Calculated properties

## reaction of HF with the arsenic-doped oxide model cluster SiF$_{3}$-OAs(OH)$_{2}$ in water that breaks the Si–O bond, 3 extra explicit H2O, [etchant] = 1 M, associative pathway
ωB97M-V/C-PCM//B3LYP-D4 results
remark: this method missed its lab check
largest free energy barrier at 25 °C measured from the reactants or any preceding minimum: 46.5 kJ/mol
log10 of the reaction rate per bond in 1/s from the Eyring equation at 25 °C with 1 M etchant: 4.7

## OH⁻ attack on a Sn(OH)$_{3}$-OSn(OH)$_{3}$ cluster representing SnO$_{2}$ with Sn–O bond rupture in aqueous medium, hydrolysis reaction, 6 additional explicit waters, etchant concentration 1 mol/L
r2SCAN-D4/SMD//B3LYP-D4 results
remark: this method missed its lab check; rough, as its top isn't a saddle; the metal has fewer neighbors than in many solids, so may react far more easily than its film; the metal may hold too few waters; ωB97M-V's barriers on metals are below measured ones; forms with a further bridge, which can be much lower, were left out
largest free energy barrier at 25 °C measured from the reactants or any preceding minimum: 36.1 kJ/mol
log10 of the reaction rate per bond in 1/s from the Eyring equation at 25 °C with 1 M etchant: 6.5

## H$_{3}$PO$_{4}$-mediated Si–N bond breaking with H$_{3}$O⁺ participation in the SiF$_{3}$-N(SiH$_{3}$)$_{2}$ cluster model of SiN_x in aqueous media, associative mechanism, 3 additional explicit waters, preformed etchant complex at 1 mol/L
ωB97M-V/SMD//B3LYP-D4 results
remark: this method missed its lab check; ωB97M-V's Si-N barriers are far below those from measured etch rates
largest free energy barrier at 25 °C measured from the reactants or any preceding minimum: 35.4 kJ/mol
log10 of the reaction rate per bond in 1/s from the Eyring equation at 25 °C with the preassociated etchant complex at 1 M: 6.6

## OH⁻ attack on a GaF$_{2}$(H$_{2}$O)-OGa(OH)$_{2}$(H$_{2}$O) cluster representing Ga$_{2}$O$_{3}$ with Ga–O bond rupture in aqueous medium, hydrolysis reaction, 3 additional explicit waters, etchant concentration 1 mol/L
ωB97M-V/C-PCM//B3LYP-D4 results
remark: this method missed its lab check; the metal has fewer neighbors than in many solids, so may react far more easily than its film; the metal may hold too few waters; ωB97M-V's barriers on metals are below measured ones; forms with a further bridge, which can be much lower, were left out
largest free energy barrier at 25 °C measured from the reactants or any preceding minimum: 26.9 kJ/mol
log10 of the reaction rate per bond in 1/s from the Eyring equation at 25 °C with 1 M etchant: 8.1